DFT results

DFT-r2SCAN predicts that CrSi2-type tantalum digermanide has a N(E) within ~0.2 eV of EF of 0.358 states/eV per atom.
DFT-PBEsol predicts that a (10-10)-oriented Ge3C surface (space group P63mc, #186) (film thickness 9.3 Å) has a N(E) within ~0.2 eV of EF of 0.312 states/eV per atom.
DFT-PBE gives the (100) surface of TaVN2 (space group Imm2) (8.5 Å film) a N(E) within ~0.2 eV of EF of 0.681 states/eV per atom.
DFT-PBEsol predicts that a (110)-oriented rock-salt hafnium carbide surface (film thickness 6.5 Å) has a N(E) within ~0.2 eV of EF of 0.249 states/eV per atom.
DFT-PBEsol gives a (100)-oriented Ti4CN surface (space group Cmmm, #65) (film thickness 10.6 Å) a N(E) within ~0.2 eV of EF of 0.855 states/eV per atom.
DFT-PBEsol predicts that a (100)-oriented YPtGa3 surface (space group I-4m2, #119) (film thickness 6.1 Å) has a N(E) within ~0.2 eV of EF of 0.507 states/eV per atom.
PBE+U gives a (001) film of Fe2CoO3 (about 13 Å thick, with Sn for the outermost Fe) a N(E) within ~0.2 eV of EF of 0.174 states/eV per atom, a spin polarization ratio near the Fermi energy of -99.40 % and a maximum local spin moment of 3.664 Bohr magnetons.
DFT-r2SCAN gives a (001) film of YNi (about 11 Å thick, with Cr for the outermost Ni) a N(E) within ~0.2 eV of EF of 0.799 states/eV per atom, a spin polarization ratio near the Fermi energy of -0.91 % and a maximum local spin moment of 3.787 Bohr magnetons.
DFT-PBE predicts that a (10-10)-oriented LiZrTa surface (space group P63/mmc, #194) (film thickness 8.2 Å) has a N(E) within ~0.2 eV of EF of 0.894 states/eV per atom.
WC predicts that a (110)-oriented B2 NiMn surface (film thickness 4.1 Å) has a N(E) within ~0.2 eV of EF of 0.589 states/eV per atom, a spin polarization ratio near the Fermi energy of -18.37 % and a maximum local spin moment of 3.749 Bohr magnetons.
AM05 gives a (100)-oriented ordered Zr0.5Ti0.5Si surface (space group Pmn21, #31) (film thickness 7.5 Å) a N(E) within ~0.2 eV of EF of 0.567 states/eV per atom.
PBE+D3(BJ) gives gold a N(E) within ~0.2 eV of EF of 0.280 states/eV per atom and an average electron speed at the Fermi level of 13.54 10⁵ m/s.
DFT-r2SCAN gives the (100) surface of LaRhGe3 (space group I4mm) (6.6 Å film) a N(E) within ~0.2 eV of EF of 0.335 states/eV per atom.
DFT-PBEsol predicts that a (11-20)-oriented NiAs-type platinum monobismuthide surface (film thickness 4.4 Å) (remark: doubtful) has a N(E) within ~0.2 eV of EF of 0.466 states/eV per atom.
PBE+rVV10L gives a 2D form of YCI (space group C2/m, #12) (1L) a N(E) within ~0.2 eV of EF of 0.280 states/eV per atom.
PBE+D3(BJ) predicts that NbWTe4 (space group Cm, #8) has a N(E) within ~0.2 eV of EF of 0.515 states/eV per atom.
DFT-PBEsol gives a (10-10)-oriented ordered Sn0.5Ge0.5 surface (space group P63/mmc, #194) (film thickness 10.0 Å) (remark: doubtful) a N(E) within ~0.2 eV of EF of 0.428 states/eV per atom.
DFT-PBE gives LiAlPI (space group R3m) (remark: doubtful) a N(E) within ~0.2 eV of EF of 0.227 states/eV per atom.
DFT-PBE gives a (111)-oriented Cu3Au-type Ni3Mn surface (film thickness 4.0 Å) a N(E) within ~0.2 eV of EF of 1.110 states/eV per atom, a spin polarization ratio near the Fermi energy of -52.08 % and a maximum local spin moment of 3.574 Bohr magnetons.
DFT-PBEsol predicts that the (111) surface plane of ferrite (iron) (film thickness 4.9 Å) has a N(E) within ~0.2 eV of EF of 1.062 states/eV per atom, a spin polarization ratio near the Fermi energy of -50.26 % and a maximum local spin moment of 2.862 Bohr magnetons.
DFT-r2SCAN gives a (010)-oriented PdNiGeSi surface (space group Pmc21, #26) (film thickness 17.8 Å) a N(E) within ~0.2 eV of EF of 0.391 states/eV per atom.
DFT-PBE gives a (110)-oriented CsCl-type LaHg surface (space group Pm-3m, #221) (film thickness 11.1 Å) a N(E) within ~0.2 eV of EF of 1.325 states/eV per atom.
DFT-PBEsol gives a (111)-oriented Au3Cu surface (space group Pm-3m, #221) (film thickness 11.5 Å) (remark: doubtful) a N(E) within ~0.2 eV of EF of 0.409 states/eV per atom.
DFT (LDA) predicts that Ti2Cu (space group I4/mmm, #139) has a N(E) within ~0.2 eV of EF of 0.648 states/eV per atom and an average electron speed at the Fermi level of 3.151 10⁵ m/s.
PBE+D3(BJ) predicts that Hf2TaS5Se (space group Cm) has a N(E) within ~0.2 eV of EF of 0.293 states/eV per atom.
r2SCAN+rVV10 gives a (11-20)-oriented HfTiVN3 surface (space group P3m1, #156) (film thickness 4.6 Å) (remark: doubtful) a N(E) within ~0.2 eV of EF of 0.683 states/eV per atom.
optB88-vdW predicts that the (0001) surface of Ru2Ir (space group P-3m1) (13.2 Å film) has a N(E) within ~0.2 eV of EF of 1.173 states/eV per atom.
DFT-PBEsol gives ordered PtGe0.5Si0.5 (space group Pmc21, #26) a N(E) within ~0.2 eV of EF of 0.231 states/eV per atom.
DFT (LDA) predicts that a (11-20) thin film of tantalum carbide (thickness t ≈ 11 Å) has a N(E) within ~0.2 eV of EF of 0.603 states/eV per atom.
vdW-DF-C09 gives ordered Hf0.2Zr0.8N (space group I4/m, #87) a N(E) within ~0.2 eV of EF of 0.312 states/eV per atom.
DFT-PBEsol gives the (101) surface of CoNiSi4 (space group P4/mmm) (6.2 Å film) (remark: doubtful) a N(E) within ~0.2 eV of EF of 0.220 states/eV per atom.
DFT-PBE gives a (110)-oriented VPtNi surface (space group Imm2, #44) (film thickness 8.7 Å) a N(E) within ~0.2 eV of EF of 1.178 states/eV per atom.